Computed values

[transition-state theory on rev-vdW-DF2//r2SCAN+rVV10] α-cristobalite SiO2(101) with 4.9 single Si-OH groups per nm², reaction O-WCl4* + H2O2 → O-WCl3(OOH)* + HCl (co-reactant's ligand exchange; following O-H* + WCl5 → O-WCl4* + HCl; the grafted W is bonded to one O and one OH of the surface), surface supercell of 1.63 nm² (remark: r2SCAN+rVV10 missed its lab check on barriers; a lower path may exist; the saddle may be that of another motion): log10 of the rate of crossing the barrier in s⁻¹ (from the gas at 1 Torr, per free site, 300 °C) = 4.8, log10 of the rate of crossing the barrier in s⁻¹ (from the gas at 1 Torr, per free site, 400 °C) = 4.5, log10 of the rate constant of crossing the barrier in s⁻¹ (from the adsorbed state, 100 °C) = 2.3, log10 of the rate constant of crossing the barrier in s⁻¹ (from the adsorbed state, 200 °C) = 4.8, log10 of the rate constant of crossing the barrier in s⁻¹ (from the adsorbed state, 300 °C) = 6.4, log10 of the rate constant of crossing the barrier in s⁻¹ (from the adsorbed state, 400 °C) = 7.5
[transition-state theory on HSE06-D3(BJ)//r2SCAN+rVV10 with a ωB97M-V cluster correction] dimerized Si(100)-(2×1) with one terminal Si-H bond per dimer atom, etch step (*Si)2(*SiH)Si• + SF4(g) → (*Si)2(*SiH)SiF + SF3(g) (the dangling bond taking F from SF4), in-plane cell area of 1.18 nm² (remark: r2SCAN+rVV10 missed its lab check on barriers; semilocal DFT tends to lower or remove radicals' barriers): log10 of the rate of crossing the barrier in s⁻¹ (from the gas at 1 Torr, per free site, 25 °C) = -1.1, log10 of the rate of crossing the barrier in s⁻¹ (from the gas at 1 Torr, per free site, 250 °C) = 0.1, log10 of the rate of crossing the barrier in s⁻¹ (from the gas at 1 Torr, per free site, 600 °C) = 1.0, log10 of the rate constant of crossing the barrier in s⁻¹ (from the adsorbed state, 25 °C) = 5.4, log10 of the rate constant of crossing the barrier in s⁻¹ (from the adsorbed state, 250 °C) = 8.7, log10 of the rate constant of crossing the barrier in s⁻¹ (from the adsorbed state, 600 °C) = 10.5